DFT results

With HSE06 hybrid DFT, we obtain for Be on Si's site in 4H-SiC (space group P63mc) (4H polytype, charge 0, spin 1, on the hexagonal site of Si, about Cs symmetry, nucleus: C with 4 Si at 1.88 to 1.90 Å, 3.01 Å from the atom with the most spin, mean of 2 alike) an isotropic ¹³C hyperfine coupling a of 4.72 MHz, an axial ¹³C hyperfine coupling b (A∥ = a + 2b) of 2.61 MHz, a net spin on the atom (in its Voronoi cell) of 0.048 electrons, a net s spin on the atom (in its PAW sphere) of 0.002 electrons and a net p spin on the atom (in its PAW sphere) of 0.029 electrons.